gaseous ZrClI⁻, doublet, anion of: chloroiodozirconium | ωB97X-D3(BJ) (remark: a ground state's spin is unsure) | ω_1 (harmonic, 4 modes in ascending order): 40 1/cm | ω_2 (harmonic, 4 modes in ascending order): 40 1/cm | ω_3 (harmonic, 4 modes in ascending order): 185 1/cm | ω_4 (harmonic, 4 modes in ascending order): 340 1/cm
clean W(110), reaction Hf(NMe2)4 → C8H23HfN4* + H* (by C-H scission; Hf(NMe2)4 = tetrakis(dimethylamido)hafnium) at a full inhibitor layer of pyridine (bound by pyridine → C5H4N* + ½ H2; 4.7 per nm²), cell footprint 1.48 nm², gas pressure set to 10 Pa | transition-state theory on rev-vdW-DF2//r²SCAN+rVV10 (remark: not checked against measurements; the inhibitors move aside, over an unknown barrier; with estimated vibrations) | Ea(from adsorbed state, 250 °C) in the Arrhenius rate law: 2.14 eV | log10[k(250 °C)/s⁻¹] for the adsorbed precursor state reacting: -12.1 | log10(k_rev/s⁻¹) at 250 °C: 4.6 | base-10 logarithm of the reactive sticking coefficient, 250 °C: -26.8
non-crystalline Ga-Zn oxide of metal composition Ga:Zn = 1:1, Zn atom (bonded to 4 O; 2.94 Å from the defect) at an O vacancy holding one H (charge +1; as H on metal; the missing O was bonded to 2 Ga and 2 Zn; nearest metals Ga at 1.8 Å, Zn at 2.0 Å, Ga at 2.5 Å, Zn at 2.7 Å and Zn at 2.9 Å) | r²SCAN (remark: not checked against measurements; a learned potential made the glass; without the cell's charged background, about 0.2 eV higher per unit of positive charge; with the core hole its sign may differ) | initial-state Zn 1s core-level binding energy shift relative to the Zn average in the defect-free film: 0.23 eV | Zn 1s binding energy shift without final-state effects, relative to the same atom in the absence of the defect: 0.01 eV
the reaction BOH* → OH* + B* on Ru(0001) | rev-vdW-DF2 (remark: not checked against measurements) | reaction energy for separately adsorbed reactants and products: 1.02 eV
amorphous indium gallium zinc oxide with an atomic ratio of In:Ga:Zn = 2:1:1, Ga atom (bonded to 4 O; to 5 O without the defect; 2.18 Å from the defect) at an O vacancy (charge +2; the missing O was bonded to 1 In, 2 Ga and 1 Zn; nearest metals Ga at 2.1 Å, Ga at 2.2 Å, In at 2.7 Å, Ga at 3.0 Å and Zn at 3.1 Å) | r²SCAN (remark: not checked against measurements; a learned potential made the glass; includes a lasting rearrangement of the glass; without the cell's charged background, about 0.2 eV higher per unit of positive charge; with the core hole its sign may differ) | initial-state Ga 1s core-level binding energy shift relative to the Ga average in the defect-free film: 0.38 eV | Ga 1s binding energy shift without final-state effects, relative to the same atom in the absence of the defect: 0.21 eV
gaseous InFCl, name: chlorofluoroindium | ωB97M-V without VV10//ωB97X-D3(BJ) | dipole moment: 2.96 D
Ti(C2H5)(CH3)Cl2* ⟶ Ti(C2H4)(CH3)Cl2* + H* at the Al-terminated (110) facet of γ-phase TiAl | harmonic transition-state theory on rev-vdW-DF2 (remark: this method missed its lab check on barriers; further bonds break past the saddle) | log10 of the rate constant of the forward reaction in s⁻¹ at 200 °C: 3.3 | log10 of the rate constant of the forward reaction in s⁻¹ at 300 °C: 5.0 | log10 of the rate constant of the forward reaction in s⁻¹ at 400 °C: 6.2 | log10(k_rev/s⁻¹) at 300 °C, per site at unit coverages: 4.9
reaction Cu(hfac)(vtms)(g) + 7/3 [AlH(CH3)2]3(g) → CuAl2(s) + Al(hfac)(CH3)2(g) + 4 Al(CH3)3(g) + vtms(g) + 7/2 H2(g), hfac: hexafluoroacetylacetonate, vtms: vinyltrimethylsilane, SiC5H12 | ωB97M(2) with measured sublimation enthalpies and rev-vdW-DF2's formation energy of the solid (remark: the same calculation in ωB97M-V missed its lab check) | reaction enthalpy at 298 K: 0.71 eV
*CH3N(C)CH3 → *CH3N(C)CH2 + *H on the Al/Co-terminated CoAl(110) facet | harmonic transition-state theory on RPBE//rev-vdW-DF2 | log10 of the rate constant of the forward reaction in s⁻¹ at 200 °C: -2.0 | log10 of the rate constant of the forward reaction in s⁻¹ at 300 °C: 0.7 | log10 of the rate constant of the forward reaction in s⁻¹ at 400 °C: 2.5 | log10(k_rev/s⁻¹) at 300 °C, per site at unit coverages: 3.8
Ta(110)-supported Sb6 cluster, before reaction with the surface | PBEsol (remark: the same calculation in r2SCAN+rVV10 missed its lab check) | energy of the heaped or upright form less the flat-lying form: 4.80 eV
amorphous Al2O3 with 7.2 OH/nm², full inhibitor layer of butanal (bound by butanal → C4H8O*), grafting density 4.5 molecules/nm², 1.11 nm² simulation cell | optB88-vdW//r²SCAN+rVV10 (remark: r2SCAN+rVV10 missed its lab check on layers' densities and losses; one patch of a glass that a learned potential made; the slab has a lower form; this layer may not form) | average reaction energy per molecule: -0.84 eV | adsorption reaction energy of the weakest-bound molecule in the layer (negative = exothermic): -1.15 eV
gas-phase reaction TiBr2 → TiBr + Br | a collision-limit estimate on CCSD(T)//PBE0-D3(BJ) (remark: not checked against measurements) | upper-bound log10 k(p→∞) at 200 °C, with k in s⁻¹: -32.1 | upper-bound log10 k(p→∞) at 300 °C, with k in s⁻¹: -23.6 | upper-bound log10 k(p→∞) at 400 °C, with k in s⁻¹: -17.7